DFT results

manganese at the coincidence-lattice interface of rhodium (111) with the oxygen-terminated (0001) face of α-quartz SiO2, areal solute density 1/0.81 nm⁻², commensurate 13:4 surface cells, θ = 13.9°, ε(SiO2) = -1.5%, -1.5% / r2SCAN (remark: not checked against measurements; an idealized interface, with no sites tried inside the SiO2) / segregation energy from a substitutional site in bulk Rh (negative if bound) (most stable site) -1.67 eV
Cr at the fcc Rh Σ5 (310)[001] symmetric tilt GB, areal solute density 1/0.91 nm⁻² / PBEsol (remark: the same calculation in r2SCAN missed its lab check) / segregation energy from a substitutional site in bulk Rh (negative if bound) (most stable site) -0.14 eV
Nb at the Rh/TaN coincidence phase boundary, (111) plane of Rh against the Ta-terminated (0001) plane of WC-type TaN, areal solute density 1/1.00 nm⁻², commensurate 16:13 surface cells, θ = 13.9°, ε(TaN) = 1.5%, 1.5% / PBEsol (remark: not checked against measurements; an idealized interface, with no sites tried inside the TaN) / segregation energy from a substitutional site in bulk Rh (negative if bound) (most stable site) 0.12 eV
Cu at the coincidence interface of Rh(111) with Ti(0001), one solute atom per 1.00 nm², matched at 16:13 surface cells, rotated by 13.9°, Ti strained by 1.6% and 1.6% / r2SCAN (remark: not checked against measurements; an idealized interface, with no sites tried inside the Ti; a lower structure may exist) / segregation energy from a substitutional site in bulk Rh (negative if bound) (most stable site) -0.23 eV
Zn segregant at the N-terminated Rh(111)/TiN(111) coincidence interface, areal solute density 1/1.00 nm⁻², commensurate 16:13 surface cells, θ = 13.9°, ε(TiN) = -0.4%, -0.4% / r2SCAN (remark: not checked against measurements; an idealized interface, with no sites tried inside the TiN) / segregation energy from a substitutional site in bulk Rh (negative if bound) (most stable site) -0.37 eV
Cr at the Rh(111)/α-Al2O3(0001) coincidence interface with Al-terminated α-Al2O3, areal solute density 1/0.75 nm⁻², commensurate 3:1 surface cells, θ = 30°, ε(Al2O3) = -2.2%, -2.2% / PBEsol (remark: not checked against measurements; an idealized interface, with no sites tried inside the Al2O3; the cell's two interfaces act on each other across the thin layer) / segregation energy from a substitutional site in bulk Rh (negative if bound) (most stable site) -0.31 eV